We ran rev-vdW-DF2 on Rh_6 on clean α-MoO$_{3}$(010) (most stable cluster geometry obtained, surface reaction not included) (remark: the same calculation in r2SCAN+rVV10 missed its lab check) and found that its island binding energy per atom with respect to well-separated adatoms (> 0 if bound) is 0.48 eV, its formation energy per atom relative to the bulk metal is 1.87 eV, its cohesive energy per atom of the adsorbed cluster, including its bonding to the surface, vs. free atoms (positive = bound) is 4.24 eV, its energy to split into supported clusters of 4 and 2 atoms is 0.55 eV and its energy to split into supported clusters of 3 and 3 atoms is 0.73 eV.
We ran RPBE on N_i at the RuAl(110)/Ti(0001) CSL interface (areal solute density 1/1.26 nm⁻², commensurate 10:18 surface cells, θ = 5.3°, ε(Ti) = -2.2%, -4.2%) (remark: the same calculation in r2SCAN missed its lab check; an idealized interface, with no sites tried inside the Ti; the conductor would break within itself first) and found that its Rice-Wang embrittlement energy per solute atom, signed negative for embrittlers and positive for cohesion enhancers, solute ending up on the RuAl fracture surface is 0.73 eV.
We ran DFT (LDA) on HfO$_{2}$:Si (18.8 cat%) in the monoclinic P21/c phase (zero external stress, random alloy modelled by one Hf$_{26}$Si$_{6}$O$_{64}$ SQS) (remark: not checked against measurements) and found that its ε$_{∞}$ (mean) is 4.77.
When anatase TiO2 with 2 In for Ti and 1 O vacancy in 12 formula units (lowest arrangement found, stress-free, space group P1) is calculated with r²SCAN+rVV10 (remark: not checked against measurements), the mean distance between titanium and its coordinating neighbours is 1.922 Å, the shortest Ti–ligand distance is 1.774 Å, the effective coordination number (ECN) of titanium is 5.4, the maximum Ti displacement from the ideal position is 0.35 Å, the mean distance between indium and its coordinating neighbours is 2.131 Å and the shortest In–ligand distance is 2.040 Å.
When the gas-phase dissociative electron attachment e⁻ + n-Si4H10 → SiH3SiH2SiH2 + SiH3⁻ (parent molecule: tetrasilane) is calculated with PBE0-D3(BJ)//ωB97X-D3(BJ) (remark: not checked against measurements), the reaction threshold energy from thermochemistry at 0 K is 1.78 eV.
We ran optB88-vdW//rev-vdW-DF2 on Br loss from SiBr$_{2}$Cl* to give SiBrCl* and Br* on Si-terminated C49-TiSi$_{2}$(021) (a axis shortest, b axis longest) (remark: the same calculation in rev-vdW-DF2 missed its lab check) and found that its forward activation barrier from the adsorbed reactant is 0.47 eV.
When an intermediate of the gas-phase ligand exchange Rh(cod)Cp + AlH3 → RhH(cod) + AlH2Cp (singlet, with both the old and the new bonds; cod: 1,5-cyclooctadiene) is calculated with PW6B95-D3(BJ)//ωB97X-D3(BJ) (remark: not checked against measurements), the enthalpy change from the free reactants at 298 K is -62.4 kJ/mol.
When Al in Fm-3m (under a constant hydrostatic tension of 2 GPa, in tension along [100], other stresses relaxed, stress and strain counted from the hydrostatic state) is calculated with DFT-r2SCAN, the true tensile stress at 1% strain is 0.89 GPa, the true tensile stress at 2.5% strain is 2.18 GPa, the true tensile stress at 5% strain is 4.16 GPa, the true tensile stress at 7.5% strain is 5.94 GPa, the true tensile stress at 10% strain is 7.54 GPa and the true tensile stress at 12.5% strain is 8.89 GPa.
When a neutral Ga atom interacting with a neutral Os atom in vacuum (lowest electronic state found, head-on collision, vs. center-of-mass energy) is calculated with scalar-relativistic MP2 (remark: not checked against measurements; lacks spin-orbit coupling, which matters here), the distance of closest approach at 3 eV is 1.754 Å, the distance of closest approach at 10 eV is 1.592 Å and the distance of closest approach at 100 eV is 1.118 Å.
We ran rev-vdW-DF2 on O adatom on Ru(10$\bar{1}$5) precovered with 14.8 O atoms per nm² (in-plane cell area 1.35 nm²) (remark: the layer rearranges into a higher form than its reference, and a lower one may exist; the search may have missed a lower arrangement of the layer) and found that its sum of net atomic Bader charges over the adsorbate is -0.66 e, its adsorbate-induced work function change is 0.02 eV and its largest harmonic frequency of the adsorbed species is 597 cm^-1.
When the reaction Si-CH3 + NH3 → Si-NH2 + CH4 of one molecule with one Si-CH3 bond in organosilicate glass (SiCOH) with CH3/Si = 1 (Si$_{22}$C$_{22}$O$_{33}$H$_{66}$ model) (mean of representative bonds, n = 2) is calculated with r²SCAN+rVV10 (remark: barely checked against measurements; the glass is a bond-switching model; probably about 0.2 eV too low, to judge by coupled cluster on molecules; the molecule may have easier ways to react; at some sites it includes the molecule's move from another atom, where it may react more easily), the reaction barrier measured from the molecule's most stable state beside the bond is 2.04 eV.
When a neutral He atom interacting with a neutral Ni atom in vacuum (lowest electronic state found, head-on collision, vs. center-of-mass energy) is calculated with scalar-relativistic Hartree-Fock (remark: not checked against measurements), the distance of closest approach at 1 eV is 1.878 Å, the distance of closest approach at 3 eV is 1.374 Å, the distance of closest approach at 10 eV is 1.027 Å, the distance of closest approach at 30 eV is 0.774 Å, the distance of closest approach at 100 eV is 0.532 Å and the distance of closest approach at 300 eV is 0.3622 Å.
We ran r²SCAN+rVV10 on ZrO$_{2}$:(Zn,Mo) in the polar Pca2₁ phase, on 3.12% and 3.12% of cation sites respectively (unstressed, one Zr$_{30}$ZnMoO$_{64}$ special quasi-random structure, single-domain, long axis labelled 1, positive 3 along the polarization relative to the fluorite parent phase) (remark: not checked against measurements) and found that its stiffness tensor element c$_{11}$ is 329 GPa, its stiffness tensor element c$_{22}$ is 366 GPa, its stiffness tensor element c$_{33}$ is 360 GPa, its stiffness tensor element c$_{23}$ is 118 GPa, its stiffness tensor element c$_{13}$ is 93 GPa and its stiffness tensor element c$_{12}$ is 124 GPa.
We ran RPBE on Ga diffusion in bulk fcc Au (remark: the same calculation in r2SCAN missed its lab check) and found that its Q$_{d}$, including any defect formation is 0.54 eV.
When the reaction O-H* + Hf(NO3)4 → O-Hf(NO3)3* + HNO3 on Cu2O(100) with 5.6 bridging OH per nm² (a model of copper's native oxide) (1.43 nm² cell) is calculated with r²SCAN+rVV10 (remark: not checked against measurements), the reaction energy from the separated reactants to the adsorbed products is -1.35 eV, the overall reaction energy, separated reactants to separated products is -0.72 eV and the product desorption energy is 0.63 eV.
When the O-atom transfer MoO$_{3}$(g) + CO(g) → MoO$_{2}$(g) + CO$_{2}$(g) is calculated with PW6B95-D3(BJ)//ωB97X-D3(BJ) (remark: the same calculation in ωB97M-V missed its lab check on transition metals' reaction enthalpies), the enthalpy change of the reaction at 298 K is 14.6 kJ/mol.
When the gas-phase dissociative ionization e⁻ + SiF3(NMe2) → SiF2(NMe2) + F⁺ + 2 e⁻ is calculated with CCSD(T)//ωB97X-D3(BJ) (remark: not checked against measurements), the reaction threshold energy from thermochemistry at 0 K is 24.37 eV.
We ran r²SCAN+rVV10//rev-vdW-DF2 on AlBrI on Al-terminated Al$_{3}$Ti(110) (remark: the same calculation in rev-vdW-DF2 missed its lab check) and found that its energy of formation from Al(s), HBr(g), HI(g) and H$_{2}$(g) is -3.73 eV.
We ran DFT-r2SCAN on a N interstitial in indium gallium zinc oxide in P2/m, monoclinic (host with row-type Ga–Zn order, defect in charge state q = +3) and found that its mean Bader charge per atom for 2 O atoms lying 1.3 Å from the defect center is -0.70 e, its net atomic charge from Bader analysis for one In atom 2.3 Å from the center of the defect is 1.96 e, its net atomic charge from Bader analysis for one Ga atom 2.5 Å from the center of the defect is 1.91 e, its mean Bader charge per atom for 2 O atoms lying 2.6 Å from the defect center is -1.26 e, its mean Bader charge per atom for 2 O atoms lying 3.0 Å from the defect center is -1.27 e and its net atomic charge from Bader analysis for one Zn atom 3.0 Å from the center of the defect is 1.32 e.
When a free-standing HfO$_{2}$ slab (parent phase: tetragonal P42/nmc, orientation: (101), cation layers: 2) (lattice allowed to relax in the film plane, areas evaluated as cut, nothing adsorbed, axes of the 3.6 × 3.6 × 5.2 Å cell) is calculated with PBEsol on r²SCAN+rVV10 geometries (remark: not checked against measurements; the film left that phase as it relaxed, and what it became depends on the search), the surface excess energy per unit area relative to the parent crystal, averaged over both sides is 0.805 J m⁻², the energy difference E − E$_{m}$ (m: bulk monoclinic P21/c phase) is 696.4 meV per cation and the unsigned vacuum potential jump ΔV$_{vac}$ between opposite faces is 0.00 eV.
We ran DFT-r2SCAN on wurtzite AlN with Lu on 33.3% of the cation sites (stress-free, one quasi-random Al32Lu16N48 cell, uniform polarization reversal through the layered hexagonal structure) (remark: not checked against measurements) and found that its ferroelectric switching barrier is 177.6 meV per formula unit, its E$_{reversed}$ − E$_{initial}$ (dopants fixed in place) is 2.0 meV per formula unit and its P$_{s}$ along c (ΔP/2) is 109.3 μC cm⁻².
We ran DFT-r2SCAN on a Ga atom (bonded to 4 O; 3.42 Å from the defect) at interstitial H (charge -1; as a hydroxyl; nearest metals In at 2.5 Å, Zn at 2.5 Å, In at 2.6 Å, In at 2.6 Å and Zn at 2.7 Å) in amorphous mixed oxide of indium, gallium and zinc in the atomic proportions 2:1:1 (remark: not checked against measurements; a learned potential made the glass; metals trap two of the electrons, and in HSE06 such forms are almost never as stable as charge +1; without the cell's charged background, about 0.2 eV higher per unit of positive charge; with the core hole its sign may differ) and found that its initial-state Ga 1s binding energy relative to the average for gallium in the defect-free film is 0.04 eV and its initial-state ΔBE(Ga 1s) vs. the same atom without the defect is 0.14 eV.
We ran transition-state theory on r²SCAN+rVV10 on one HCl molecule in organosilica glass (SiCOH) with Si:CH3 = 3:1 (model composition Si$_{30}$C$_{10}$O$_{55}$H$_{30}$) (one amorphous cell, at its Si13O13 ring bottleneck, nearest atom 1.07 Å from the center in the gas-free matrix, minimum penetrant–matrix distance H–O 1.76 Å) (remark: not checked against measurements; the glass is a bond-switching model; may hold only below about 10^5 Pa; one of the path's saddles is unconfirmed, so the barrier may be too low; the top is approximate, as no saddle converged; uncertain by an order of magnitude or more; a real film may be far more permeable) and found that its log₁₀[P/(mol m⁻¹ s⁻¹ Pa⁻¹)] (that cell, dilute gas, 25 °C) is -20.1.
When free-standing hexagonal BN monolayer with one B atom replaced by Mo is calculated with DFT-HSE06 (remark: the electrons may not be bound; such values missed their lab check), the charge-state transition level (0/1−) referenced to the VBM is 5.17 eV and the ε(0/-1) vs. vacuum is -1.40 eV.